{"formula": "CdHg3S4", "sg": "Cm", "xc": "PBEsol", "Cd–neighbour distance averaged over the 4 closest atoms [angstrom]": 2.532, "Hg–neighbour distance averaged over the 4 closest atoms [angstrom]": 2.548}
{"formula": "ordered Mg0.75Cd0.25Te", "sg": "Cm, #8", "xc": "PBEsol", "Cd–neighbour distance averaged over the 4 closest atoms [angstrom]": 2.815, "Mg–neighbour distance averaged over the 4 closest atoms [angstrom]": 2.789}
{"formula": "ordered Zn0.75Cd0.25Se", "sg": "Cm, #8", "xc": "PBEsol", "Cd–neighbour distance averaged over the 4 closest atoms [angstrom]": 2.596, "Zn–neighbour distance averaged over the 4 closest atoms [angstrom]": 2.459}